{"formula": "bare Al(111)", "case": "ordered monolayer of the phosphonic acid C4H11O3P (R-PO(OH)2 → RPO3H* + ½ H2, R = butyl), 4.15 molecules per nm², 2 per cell", "xc": "rev-vdW-DF2", "remark": "this kind of calculation missed its lab check", "film thickness from the topmost atom of the uncoated substrate to the topmost atom of the monolayer, ignoring hydrogen [Å]": 7.3}
{"formula": "(100) HfF₄ surface", "case": "reaction Hf* + 4 F* + 3 Hdmae(g) → Hf vacancy + HfF(dmae)3(g) + 3 HF(g) (dmae = 2-dimethylaminoethoxide) at a top Hf atom (originally bonded to 6 F), 1.52 nm² surface cell", "xc": "RPBE//r2SCAN+rVV10", "remark": "r2SCAN+rVV10 missed its lab check on which materials etch", "ΔE_rxn per atom removed (overall reaction) [eV]": 2.42}
{"formula": "CH3CH adsorbed on Si/Ti-terminated C54-TiSi2(131) (axes a < b < c)", "xc": "RPBE//rev-vdW-DF2", "remark": "the same calculation in rev-vdW-DF2 missed its lab check", "formation energy referenced to gas-phase CH₄ and H₂ [eV]": 1.63}
{"formula": "H/Ge(100)-(2×1) (1 ML, one H per dimer atom)", "case": "O atom (in O2; bonded to O, and to Ge of the surface; one of 2 alike) of reacted O2 (inserted into a surface Ge-Ge bond), at a coverage of 0.78/nm²", "xc": "PBEsol ΔSCF on r2SCAN+rVV10 geometries", "remark": "other products may be lower; less sure, as electrons probably drifted into a level that the hole pulls down", "O 1s BE (vs. E_vac of the adsorbate-free surface, one-point calibration to experiment) [eV]": 535.95}
{"formula": "amorphous In-Ga-O with In:Ga = 1:2", "case": "O atom (bonded to 2 In and 1 Ga; 2.64 Å from the defect) at interstitial H (charge +1; as a hydroxyl; nearest metals Ga at 2.5 Å, Ga at 2.7 Å, Ga at 2.7 Å, In at 2.7 Å and Ga at 3.3 Å)", "xc": "DFT (r2SCAN)", "remark": "such values missed their lab check; a learned potential made the glass", "C_Q (e²qQ/h) of ¹⁷O [MHz]": 5.75, "asymmetry parameter η of the electric field gradient tensor": 0.25}
{"formula": "an extra Mo atom in densified amorphous SiO2", "case": "mean over cells' lowest sites", "xc": "DD-PBE0 on r2SCAN geometries", "remark": "not checked against measurements; the glass is a bond-switching model", "triple donor level (3+/2+) above E_v [eV]": 3.41, "double donor level (2+/+) above E_v [eV]": 5.22, "donor level (+/0) above E_v [eV]": 6.18}
{"formula": "Si(100)-(2×1) with one NH₂ and one H coadsorbed on each dimer in a non-alternating arrangement along the row", "case": "F atom (bonded to Si of the surface; one of 2 alike) of reacted XeF2 (split into Xe (with no bond to the surface) and 2 × F (on Si)), at a coverage of 0.85/nm²", "xc": "PBEsol ΔSCF on r2SCAN+rVV10 geometries", "remark": "not checked against measurements; other products may be lower", "F 1s binding energy minus that of F bonded to Xe in gaseous XeF₂ [eV]": -1.65}
{"formula": "w-AlN", "case": "W-for-Al substitution, overall spin moment 3 μB when the defect charge is 0, 4 μB when it is -1", "xc": "HISS", "remark": "the spin is unsure; such values missed their lab check", "energy released on relaxing charge state 0 from the equilibrium geometry of charge state -1 to its own [eV]": 0.96, "dimensionless Huang–Rhys coupling constant S for the defect relaxing in charge state 0 from its charge -1 geometry": 27, "effective harmonic phonon energy of the q = 0 potential energy curve in the 0/-1 configuration coordinate diagram [meV]": 30, "energy released on relaxing charge state -1 from the equilibrium geometry of charge state 0 to its own [eV]": 0.73, "dimensionless Huang–Rhys coupling constant S for the defect relaxing in charge state -1 from its charge 0 geometry": 22, "effective harmonic phonon energy of the q = -1 potential energy curve in the 0/-1 configuration coordinate diagram [meV]": 26}
{"formula": "amorphous In-Ga-O with In:Ga = 1:5", "case": "Ga atom (bonded to 5 O; 3.53 Å from the defect) at interstitial H (charge -1; as H on metal; nearest metals Ga at 1.9 Å, In at 1.9 Å, Ga at 3.0 Å, Ga at 3.2 Å and Ga at 3.5 Å)", "xc": "HSE06 on r2SCAN geometries", "remark": "such values missed their lab check; a learned potential made the glass; usually not the lowest form at this charge; the sign means little, as η is near 1", "NQCC C_Q for Ga-71 [MHz]": -14.3}
{"formula": "initially clean Ir(100) after adsorption of 20.4 Cl atoms per nm²", "case": "reaction 1/2 Cl2(g) → Cl(surface), 1.18 nm² surface cell", "xc": "rev-vdW-DF2//r2SCAN+rVV10", "remark": "r2SCAN+rVV10 missed its lab check; a rebuilt layer, which a real surface needn't reach; r2SCAN+rVV10's magnetism here may be an artefact", "mean reaction energy between zero coverage and this coverage [eV]": -1.06, "mean reaction energy between 13.6 nm⁻² and this coverage [eV]": -0.43}
{"formula": "tetragonal GeO₂", "case": "Au-for-Ge substitution, minimum-energy configuration at every charge state", "xc": "DD-r2SCAN", "remark": "the supercell may bias an open shell's anisotropy; not checked against measurements", "lowest principal value of the elastic dipole tensor for q = -1, E_F = E_VBM (positive = expansive) [eV]": 14.1, "elastic dipole P_mid (intermediate eigenvalue, positive for outward expansion of the crystal), charge -1, E_F = VBM [eV]": 23.1, "largest principal value of the elastic dipole tensor in charge state -1 with the Fermi level at the VBM (positive for lattice expansion) [eV]": 27.0}
{"formula": "aqueous process yielding Zr(OH)(OSiH₃)₂(OP(O)(OH)₂) + SiH₃(OH) from H₃PO₄ + Zr(OH)(OSiH₃)₃", "case": "un-ionized molecules at 1 M in pure water, without explicit solvation", "xc": "PBE0-D3(BJ)/SMD//B3LYP-D4", "remark": "checked against only a few measurements", "Gibbs free energy of reaction at 25 °C [kJ/mol]": -3.5}
{"formula": "reaction Ni(CH3N(CH3)CH2CHN(CH3)CH3)* → Ni* + CH3N(CH3)CH2CHN(CH3)CH3* on Ni/Si-terminated NiSi(010) (axes b < a < c)", "xc": "optB88-vdW//rev-vdW-DF2", "remark": "this method puts whole depositions too far uphill", "reaction energy with each species adsorbed separately [eV]": 0.06}
{"formula": "amorphous Ga2O3", "case": "Ga atom (with a share of the trapped electrons; neighbours O at 1.83, 1.92 and 1.96 Å; nearest metal Ga at 2.51 Å; 1.61 Å from the defect) at an O vacancy (charge 0; the missing O was bonded to 3 Ga; nearest metals Ga at 1.6 Å, Ga at 1.6 Å, Ga at 2.7 Å, Ga at 3.1 Å and Ga at 3.6 Å)", "xc": "DFT (r2SCAN)", "remark": "not checked against measurements; a learned potential made the glass; with the core hole its sign may differ", "initial-state Ga 1s core-level shift (CLS) from the mean Ga binding energy in the defect-free film [eV]": -0.43, "change in the atom's initial-state Ga 1s binding energy on introducing the defect [eV]": -0.30}
{"formula": "SiHCH₃* → CH₃* + SiH* on HfSi(210) (Si-term., b < c < a)", "xc": "harmonic transition-state theory on r2SCAN+rVV10//rev-vdW-DF2", "remark": "the same calculation in rev-vdW-DF2 missed its lab check on barriers", "log10 k_fwd (s⁻¹) at 200 °C": 1.5, "log10 k_fwd (s⁻¹) at 300 °C": 3.5, "log10 k_fwd (s⁻¹) at 400 °C": 4.9, "300 °C reverse rate constant per site at unit coverages, log10(k/s⁻¹)": 11.6}
{"formula": "reaction PtCl2(CO)2* → PtCl(CO)2* + Cl* on Si-terminated PtSi(011) (axes b < a < c) precovered with 5.7 Cl per nm²", "case": "surface cell area 1.58 nm²", "xc": "harmonic transition-state theory on rev-vdW-DF2", "remark": "this method missed its lab check on clean surfaces' barriers; the saddle has no imaginary mode on a rigid slab; the surface itself rearranges; the saddle is mainly another motion than the bond's breaking; may be too fast, as any rise to the separated fragments isn't counted", "log10 k_fwd (s⁻¹) at 200 °C": -4.9, "log10 k_fwd (s⁻¹) at 300 °C": -2.1, "log10 k_fwd (s⁻¹) at 400 °C": -0.2, "decadic logarithm of the reactive sticking coefficient at 300 °C in the absence of blocking by the layer": -15.7}